Q: What does transition-state theory on HSE06-D3(BJ)//r2SCAN+rVV10 give for the reaction O-[C3H9Si]* + TaCl5 → O-TaCl4* + [C3H9Si]Cl at a full inhibitor layer of (dimethylamino)trimethylsilane (bound by SiMe3(NMe2) + H* → SiC3H9* + C2H7N; 2.8 per nm²), less one molecule per cell, on a-SiO2 with an OH site density of 4.1 sites/nm² (1.45 nm² supercell, gas pressure 10 Pa) (remark: not checked against measurements; one patch of a glass that a learned potential made; the slab has a lower form; with estimated vibrations)?
A: The lg(k/s⁻¹) for the reaction starting from the adsorbed state, 400 °C is -0.8.